NiCuAl in P3m1, neutral N interstitial, 27-atom cell
functional: DFT-PBEsol
density of states N(E) averaged over approximately E$_{F}$ ± 0.4 eV: 0.570 states/eV per atom